PBE+D3(BJ) gives HfPtS4 (P2/m) a shortest distance from S to its first shell of neighbours of 2.419 Å and a longest distance from S to its first shell of neighbours of 2.542 Å.